Calculated properties

When a defect pair of W substituting for Hf and Al substituting for Hf in monoclinic hafnium(IV) oxide (No. 14) (most stable geometry for each charge state) is calculated with HSE06 (remark: the supercell may bias an open shell's anisotropy; not checked against measurements), the slope of the formation energy with tensile biaxial strain in the (001) plane (charge -1, Fermi level at the valence band top) is 186 meV/% and the slope of the formation energy with tensile strain under uniaxial stress along [100] (charge -1, Fermi level at the valence band top) is 2 meV/%. When Ga on Ge's site next to Ga on Ge's site in rutile GeO2 (P42/mnm) (in its lowest form at each charge) is calculated with HSE06 (remark: the supercell may bias an open shell's anisotropy; not checked against measurements), the slope of the formation energy with tensile biaxial strain in the (001) plane (charge -1, Fermi level at the valence band top) is -110 meV/% and the slope of the formation energy with tensile strain under uniaxial stress along [100] (charge -1, Fermi level at the valence band top) is -30 meV/%. When Mn substituting for Al in rhombohedral lanthanum aluminium oxide (No. 167) (most stable geometry for each charge state) is calculated with r2SCAN (remark: rough, as the host's stress is far from linear; the supercell may bias an open shell's anisotropy; not checked against measurements), the slope of the formation energy with tensile biaxial strain in the (001) plane (charge +1, Fermi level at the valence band top) is -26 meV/% and the slope of the formation energy with tensile strain under uniaxial stress along [100] (charge +1, Fermi level at the valence band top) is -6 meV/%. We ran HSE06 on a defect pair of an O self-interstitial and Sn substituting for Si in α-quartz silicon(IV) oxide (most stable geometry for each charge state) (remark: the supercell may bias an open shell's anisotropy; not checked against measurements) and found that its slope of the formation energy with tensile biaxial strain in the (001) plane (charge +2, Fermi level at the valence band top) is -60 meV/%, its slope of the formation energy with tensile strain under uniaxial stress along [100] (charge +2, Fermi level at the valence band top, minimum over orientations) is -65 meV/% and its slope of the formation energy with tensile strain under uniaxial stress along [100] (charge +2, Fermi level at the valence band top, maximum over orientations) is 20 meV/%. We ran r2SCAN on O on F's site next to a vacancy of F in CaF2 (Fm-3m) (in its lowest form at each charge) (remark: the supercell may bias an open shell's anisotropy; not checked against measurements) and found that its slope of the formation energy with tensile biaxial strain in the (001) plane (charge -1, Fermi level at the valence band top, minimum over orientations) is -55 meV/%, its slope of the formation energy with tensile biaxial strain in the (001) plane (charge -1, Fermi level at the valence band top, maximum over orientations) is -43 meV/%, its slope of the formation energy with tensile strain under uniaxial stress along [110] (charge -1, Fermi level at the valence band top, minimum over orientations) is -18 meV/% and its slope of the formation energy with tensile strain under uniaxial stress along [110] (charge -1, Fermi level at the valence band top, maximum over orientations) is -12 meV/%. When a defect pair of Zr substituting for Al and N substituting for O in corundum (aluminum(III) oxide) (most stable geometry for each charge state) is calculated with r2SCAN (remark: the supercell may bias an open shell's anisotropy; not checked against measurements), the slope of the formation energy with tensile biaxial strain in the (001) plane (charge -1, Fermi level at the valence band top) is -526 meV/%, the slope of the formation energy with tensile strain under uniaxial stress along [100] (charge -1, Fermi level at the valence band top, minimum over orientations) is -202 meV/% and the slope of the formation energy with tensile strain under uniaxial stress along [100] (charge -1, Fermi level at the valence band top, maximum over orientations) is -158 meV/%. We ran HSEsol on Si on Hf's site next to Si on Hf's site in HfSiO4 (I41/amd) (in its lowest form at each charge) (remark: the supercell may bias an open shell's anisotropy; not checked against measurements) and found that its slope of the formation energy with tensile biaxial strain in the (001) plane (charge +1, Fermi level at the valence band top) is -108 meV/%, its slope of the formation energy with tensile strain under uniaxial stress along [100] (charge +1, Fermi level at the valence band top, minimum over orientations) is -55 meV/% and its slope of the formation energy with tensile strain under uniaxial stress along [100] (charge +1, Fermi level at the valence band top, maximum over orientations) is -47 meV/%. We ran DD-r²SCAN on a defect pair of N substituting for O and F substituting for O in cubic scandium sesquioxide (No. 206) (most stable geometry for each charge state) (remark: the supercell may bias an open shell's anisotropy; not checked against measurements) and found that its slope of the formation energy with tensile biaxial strain in the (001) plane (charge +1, Fermi level at the valence band top, minimum over orientations) is -65 meV/%, its slope of the formation energy with tensile biaxial strain in the (001) plane (charge +1, Fermi level at the valence band top, maximum over orientations) is -19 meV/%, its slope of the formation energy with tensile strain under uniaxial stress along [110] (charge +1, Fermi level at the valence band top, minimum over orientations) is -38 meV/% and its slope of the formation energy with tensile strain under uniaxial stress along [110] (charge +1, Fermi level at the valence band top, maximum over orientations) is -1 meV/%.